Simulation summary

1. InCu6O8Cl in Fm-3m, No. 225, neutral interstitial He atom (He_i), 32-site supercell, all Δμ = 0 relative to the elemental phases: vdW-DF2 (remark: doubtful: it includes the strain energy of another functional's geometry) defect formation enthalpy ΔH_f 1.27 eV
2. ordered Ta0.5Nb0.5As2 in P2/m, No. 10: r2SCAN mean atomic volume 18.1 Å3/atom
3. (010) VAgK2S4 surface in Fddd, No. 70, film 16.1 angstroms in thickness: PBEsol E_vac − E_VBM 4.82 eV
4. VLuO4 in C2/c, No. 15, Ir at the vanadium position (Ir_V), sublattice concentration 1/4: PBEsol total magnetic moment per cell 2 μ_B, maximum site-projected spin moment 1.029 μ_B